TiN(111), with a full layer of O in the places of the next N, and H on one O in three, reaction O-H* + Hf(MeCp)2Me2 → O-Hf(MeCp)Me2* + MeCpH (Hf(MeCp)2Me2 = dimethylbis(methylcyclopentadienyl)hafnium), 1.62 nm² cell | r2SCAN+rVV10 (remark: not checked against measurements) | ΔE, separated reactants → separated products: -0.84 eV
amorphous HfO2 surface bearing 6.7 OH groups per nm², reaction Hf(NMe2)4 → HfC8H24N4(H)* (in which the surface's O-H bond parts, with what it took from the surface in brackets; Hf(NMe2)4 = tetrakis(dimethylamido)hafnium) at a full inhibitor layer of isopropanol (bound by iPrOH + OH* → C3H7O* + H2O; 5.0 per nm²), 1.19 nm² of surface per supercell | ωB97M-V//r2SCAN+rVV10 (remark: not checked against measurements; a product has no bond to the surface, and might desorb; one patch of a glass that a learned potential made) | ΔEr for forming the adsorbed products from the non-interacting reactants: 0.57 eV
α-cristobalite SiO2(101) surface with 4.9 NH2 groups per nm², reaction Mo(CO)6 → Mo(CO)5* + CO, 1.63 nm² of surface per supercell | ωB97M-V//r2SCAN+rVV10 (remark: not checked against measurements; the slab has a lower form; the surface is metastable, as it has a lower form) | ΔEr for forming the adsorbed products from the non-interacting reactants: -0.17 eV | ΔE, separated reactants → separated products: -0.07 eV | E_des of the gaseous product: 0.09 eV